BiZnAgO₄ [I4̄] was studied in DFT (PBEsol) (remark: doubtful: the cell is unstable against strain in DFT), where its single-crystal elastic constant C11 equals 90.85 GPa, its single-crystal elastic constant C12 equals 74.97 GPa, its single-crystal elastic constant C13 equals 37.11 GPa, its single-crystal elastic constant C33 equals 23.36 GPa and its single-crystal elastic constant C44 equals 10.08 GPa.